Computed values

r2SCAN predicts that a (130) slab of orthorhombic SrY₂O₄ (strontium yttrium oxide) (Cmcm) (top layer SrO, then 2 O) has a filled surface-state position with respect to the VB maximum of 0.38 eV and an average surface stress (fxx + fyy)/2 (positive in tension) of 1.9 N/m.
r2SCAN+U predicts that a (110) slab of cubic Ni₂Sc₂O₇ (nickel scandium oxide) (Fd3̄m) (top layer half a layer of O, then half a layer of NiSc, half a layer of O and NiScO₃) has a filled surface-state position with respect to the VB maximum of 0.24 eV, an energy separation of unfilled surface states below the conduction-band bottom of 0.20 eV and an average surface stress (fxx + fyy)/2 (positive in tension) of 1.9 N/m.
r2SCAN gives a (100) slab of orthorhombic CaTi₂O₅ (calcium titanium oxide) (Pbam) (top layer 2 O, then Ca and TiO₂) a filled surface-state position with respect to the VB maximum of 0.23 eV and an average surface stress (fxx + fyy)/2 (positive in tension) of 0.2 N/m.
r2SCAN gives tetragonal BaO₂(105) (I4/mmm) (top layer half a layer of BaO₂, then BaO₂) a filled surface-state position with respect to the VB maximum of 0.12 eV and an average surface stress (fxx + fyy)/2 (positive in tension) of 0.2 N/m.
r2SCAN+U predicts that monoclinic Cu₂Fe₂Ge₄O₁₃(001) (P2₁/m) (top layer 2 O, then Ge) has a filled surface-state position with respect to the VB maximum of 0.38 eV, an energy separation of unfilled surface states below the conduction-band bottom of 0.39 eV and an average surface stress (fxx + fyy)/2 (positive in tension) of -2.1 N/m.
r2SCAN gives tetragonal BeCN₂(110) (I4̄2d) (top layer N, then BeC) a filled surface-state position with respect to the VB maximum of 0.29 eV and an average surface stress (fxx + fyy)/2 (positive in tension) of 0.4 N/m.
r2SCAN+rVV10 gives orthorhombic C₁₂H₁₂HoNaO₁₂(001) (C222₁) (top layer 2 H (out of CH₂), then O, O, O, C (out of CH₂) and H) (remark: 4f levels left out) a filled surface-state position with respect to the VB maximum of 0.11 eV and an average surface stress (fxx + fyy)/2 (positive in tension) of -0.1 N/m.
r2SCAN gives the (100) surface of CaNb2O6 (Pbcn) (ending in O over Nb) a filled surface-state position with respect to the VB maximum of 0.32 eV, an energy separation of unfilled surface states below the conduction-band bottom of 0.11 eV and an average surface stress (fxx + fyy)/2 (positive in tension) of -1.6 N/m.